Simulation summary

* CuPtPS$_{2}$ (Cmc2$_{1}$), mobile holes (h⁺): HSE06 + SOC highest power factor over relaxation time (300 K) 3.4 ×10¹⁰ W/(m K² s), highest power factor over relaxation time (600 K) 8.5 ×10¹⁰ W/(m K² s), highest power factor over relaxation time (900 K) 15 ×10¹⁰ W/(m K² s)
* HgBeS2 (Pna21), holes: HSE06 + SOC highest power factor over relaxation time (300 K) 8.6 ×10¹⁰ W/(m K² s), highest power factor over relaxation time (600 K) 26 ×10¹⁰ W/(m K² s), highest power factor over relaxation time (900 K) 41 ×10¹⁰ W/(m K² s)